Within DFT (r2SCAN), LiBa₂CuAs₂ (P6̄m2) is found to have a compression modulus of 47 GPa.
ordered SrZn₁.₅Cd₂.₅ (P4̄m2) was studied in PET-MAD-S 1.6 (machine-learned potential), where its compression modulus equals 46 GPa.
Within PET-OMAD-S (machine-learned potential), K₈AgAuBr₆ (Immm) is found to have a compression modulus of 14 GPa.
C₅H₈BrIN₂OSe (P1̄) was studied in SevenNet-l3i5+D3(BJ) (machine-learned potential), where its compression modulus equals 13 GPa.
Cu₂HgSc₂S₅ (Cm) was studied in MACE-MPA-0 (machine-learned potential), where its compression modulus equals 57 GPa.
Sn₃PtS₇Te (R3m) was studied in DFT (PBEsol), where its compression modulus equals 41 GPa.
Within DFT (r2SCAN), RuPt4NiGe4 (Amm2) is found to have a compression modulus of 183 GPa.
Na₂InAlS₄ (I4̄) was studied in DFT (r2SCAN), where its compression modulus equals 35 GPa.
Hg₃SnS₄ (Pm3̄m) was studied in PET-MAD-S 1.6 (machine-learned potential), where its compression modulus equals 69 GPa.
Within MACE-MPA-0 (machine-learned potential), Ba₂SrIn₃Si₃H₃ (R3) is found to have a compression modulus of 45 GPa.
Within MACE-MPA-0 (machine-learned potential), Mn₅In₂Al (I4/mmm) (remark: doubtful: it relaxed to a cell whose proportions differ from the given one's by over 8%) is found to have a compression modulus of 103 GPa.
CaCoGe (Pnma) (at 6 gigapascals) was studied in PET-OMAD-S (machine-learned potential), where its compression modulus equals 116 GPa.